LaF3 bulk (space group P-3c1), etch reaction LaF3(s) + 2 CH3OH(g) → LaF(OCH3)2(g) + 2 HF(g) by HSE06-D3(BJ)//r²SCAN+rVV10 (remark: only r2SCAN+rVV10 has a lab check's verdict) -> total reaction energy per atom removed 5.62 eV
(10-10)-oriented LaCl3 surface, reaction La* + 3 Cl* + pyridine(g) → La vacancy + LaCl3(py)(g) (py = pyridine) at a top La atom (originally bonded to 8 Cl), surface unit cell of 1.96 nm² by ωB97M-V//r²SCAN+rVV10 (remark: not checked against measurements) -> total reaction energy per atom removed 4.01 eV
ZrF4 bulk (space group C2/c), etch reaction ZrF4(s) + 3 Hhfac(g) → ZrF(hfac)3(g) + 3 HF(g) by RPBE//r²SCAN+rVV10 (remark: only r2SCAN+rVV10 has a lab check's verdict) -> total reaction energy per atom removed 1.27 eV
MgCl2 bulk (space group R-3m), etch reaction MgCl2(s) + C2H6(g) → MgCl(C2H5)(g) + HCl(g) by HSE06-D3(BJ)//r²SCAN+rVV10 (remark: only r2SCAN+rVV10 has a lab check's verdict) -> total reaction energy per atom removed 5.11 eV
bulk AlF3 (space group R-3c), etch reaction AlF3(s) + 2 H(Me2amd)(g) → AlF(Me2amd)2(g) + 2 HF(g) (Me2amd = N,N'-dimethylacetamidinate) by r²SCAN+rVV10 -> total reaction energy per atom removed 3.63 eV
amorphous HfO2 surface with an F coverage of 6.7 nm⁻², reaction Hf* + 4 F* + 4 Ga(NMe2)3(g) → Hf vacancy + Hf(NMe2)4(g) + 4 GaF(NMe2)2(g) at a top Hf atom (originally bonded to 5 F and 1 O), surface unit cell of 1.19 nm² by RPBE//r²SCAN+rVV10 (remark: r2SCAN+rVV10 missed its lab check on which materials etch; one patch of a glass that a learned potential made; the surface is metastable, as it has a lower form) -> total reaction energy per atom removed 3.08 eV
GaF3 bulk (space group R-3c), etch reaction GaF3(s) + 3 Hacac(g) → Ga(acac)3(g) + 3 HF(g) by HSE06-D3(BJ)//r²SCAN+rVV10 (remark: only r2SCAN+rVV10 has a lab check's verdict) -> total reaction energy per atom removed 1.37 eV
amorphous Al2O3 surface with an F coverage of 7.2 nm⁻², reaction Al* + 3 F* + 2 SiBr4(g) → Al vacancy + AlFBr2(g) + 2 SiFBr3(g) at a top Al atom (originally bonded to 2 O and 2 F), surface unit cell of 1.11 nm² by r²SCAN+rVV10 (remark: this method missed its lab check on which materials etch; one patch of a glass that a learned potential made; the surface is metastable, as it has a lower form) -> total reaction energy per atom removed 2.66 eV